Computed values

triclinic Mo₂RuTe₄ (molybdenum ruthenium telluride) in P1̄, No. 2, (1 0 0) surface plane, 13.8 Å thick film by PBEsol → surface energy 0.32 J/m2
ZrRu2Si2 in I4/mmm, (100) surface, 6.1 Å film by PBEsol → density of states within about 0.2 eV of the Fermi level 0.647 states/eV per atom
monoclinic ReW₄S₉Te in Cm, No. 8 by r²SCAN → density of states within about 0.4 eV of the Fermi level 0.244 states/eV per atom, spin polarisation near the Fermi level 17.60 %, largest spin moment on one atom 0.620 μB
orthorhombic PbSn₂Te₃ (lead tin telluride) in Immm, No. 71 by PBEsol → volume 31.9 Å³/atom
Ti3TaAl2C2 in P3m1, (11-20) surface, 7.6 Å film by SG4 → work function 3.25 eV
trigonal intermetallic Co₅Pd in P3̄m1, No. 164 by r²SCAN → lattice constant a 2.549 Å, lattice constant c 24.62 Å
FrRbMnF6 in F-43m, (110) surface, 6.3 Å film by HSE06 → electron affinity 3.34 eV
Al8C3N4 in R-3m, Si substituting for C (6-fold site), 1 in 9 by r²SCAN → substitution energy 3.39 eV
orthorhombic KHg₂AlS₄ (potassium mercury aluminum sulfide) in I222, No. 23, neutral missing K atom, 32-atom cell, μi = μi(pure element) by PBEsol+D3(BJ) (remark: doubtful: it includes the strain energy of another functional's geometry) → defect formation energy 5.08 eV
triclinic BaRh₂F₁₂ (barium rhodium fluoride) in P1̄, No. 2, neutral missing F atom (site 5 of 6), 30-atom cell, μi = μi(pure element) by r2SCAN+rVV10 (remark: doubtful: it includes the strain energy of another functional's geometry) → defect formation energy 2.89 eV
Fe3C in P6322, neutral C interstitial, 24-atom cell, C-rich by HSE06 (remark: doubtful: it includes the strain energy of another functional's geometry) → defect formation energy 3.25 eV
monoclinic AlGa₃O₄ (aluminum gallium oxide) in C2, No. 5 by MACE-MPA-0 (machine-learned potential) → energy of formation -1.91 eV/atom
monoclinic NiSe₄S₂F₂ in Cm, No. 8 by r2SCAN+rVV10 → hole mass (harmonic mean over directions) 0.911 m_e
rhombohedral CsAcS₂ (cesium actinium sulfide) in R3̄m, No. 166, (112̄0) surface plane, 11.1 Å thick film by HSEsol → calculated smallest direct gap 3.047 eV
Tl2ZnSnSe4 in I-42m, (100) surface, 12.0 Å film by BEEF-vdW → electron affinity 5.06 eV
monoclinic intermetallic RhPt₂Bi₄(0 0 1) slab in C2/m, No. 12, 18.2 Å thick film by vdW-DF2 (remark: doubtful: it includes the strain energy of another functional's geometry) → surface energy 0.85 J/m2
Mg2Cd3S5 in R-3m, (11-20) surface, 3.8 Å film by PBEsol+D3(BJ) → ionization energy 5.53 eV
hexagonal intermetallic ScAuIn(112̄0) slab in P6̄m2, No. 187, 7.0 Å thick film by r2SCAN+SOC → density of states within about 0.2 eV of the Fermi level 0.658 states/eV per atom
orthorhombic CdHgZn₃Se₅ (cadmium mercury zinc selenide) in Imm2, No. 44 by Stillinger-Weber (force field) → bulk modulus 60 GPa
Hf2ZrS4Se2 in Cm, sheet, 2 layers by r2SCAN+rVV10 (remark: doubtful) → mean electron mass 0.44 m_e
rhombohedral Sc₂PBi(112̄0) slab in R3m, No. 160, 7.4 Å thick film by PBEsol (remark: doubtful: this method may have relaxed the cell to another structure than the given one) → work function 3.67 eV
cubic intermetallic Fe₁₂CoNi₃ in Pm3̄m, No. 221 by HSE06 (remark: doubtful: it includes the strain energy of another functional's geometry) → energy of mixing from Fe3Co and Fe3Ni in the Fm-3m structure -19.45 meV/atom
VMo2 in C2/m, (001) surface, 13.1 Å film by PBEsol → surface energy 3.08 J/m2
monoclinic intermetallic Nb₆Mo₅Co in C2/m, No. 12, neutral missing Mo atom (site 2 of 3), cell size N_atoms = 24 by r²SCAN → mean outward shift of the defect site's first shell of neighbours -0.038 Å, largest shift of a host atom 0.046 Å
orthorhombic intermetallic NiAg₂Cu₅ in Pmmm, No. 47, Pt substituting for Cu (next to 2 Ag and 10 Cu), 1 out of 20 by HSE06 → substitution energy -0.86 eV
tetragonal MgMnGe (magnesium manganese germanide) in P4/nmm, No. 129, (1 0 0) surface plane, 5.7 Å thick film by r2SCAN+rVV10 → density of states within about 0.2 eV of the Fermi level 0.550 states/eV per atom, spin polarisation near the Fermi level -12.80 %, largest spin moment on one atom 3.329 μB
tetragonal intermetallic Pd₂Ni(0 0 1) slab in I4/mmm, No. 139, 16.3 Å thick film by HSE06 (remark: doubtful: the cells may be in different spin or electronic states, so their differences needn't come from the stated change) → net moment 0.59 μB/atom
tetragonal Sr₂MgAu₄Si₃ (strontium magnesium gold silicide) in P4̄m2, No. 115, Ga substituting for Si (4-fold site), 1 out of 12 by HSE06 → substitution energy -0.33 eV
LaGa6Al in P4/mmm, neutral Al vacancy, 32-atom cell, from the pure elements by r²SCAN → defect formation energy 0.27 eV
tetragonal Ni₄Rh₃PdAs₂P₂ in I4mm, No. 107 by PET-OMat-S (machine-learned potential) → volume 12.9 Å³/atom
monoclinic Cd₂MgSTe₂ in Cm, No. 8, Sb substituting for Te (next to 2 Cd and 2 Mg), 1 out of 12 by HSE06 (remark: doubtful: it includes the strain energy of another functional's geometry) → substitution energy 2.44 eV
orthorhombic LuScInF₇ (lutetium scandium indium fluoride) in Immm, No. 71 by HSE06 → onset of strong absorption (10 per μm) 5.518 eV, reflectance at 589 nm 6.072 %, refractive index at 589 nm 1.654, extinction coefficient at 589 nm 0.000, refractive index at 193 nm 1.666, extinction coefficient at 193 nm 0.977